Calculated properties

HSE06 predicts that Hf on Al's site next to Sr on La's site in rhombohedral LaAlO3 (R-3c) (in its lowest form at each charge) (remark: rough, as the host's stress is far from linear; the supercell may bias an open shell's anisotropy; a charge isn't stable at this strain; not checked against measurements) has an E_form(ε = -1%) − E_form(ε = 0), uniaxial σ ∥ [100], q = +2, E_F = E_V, lowest-energy orientation of 233 meV.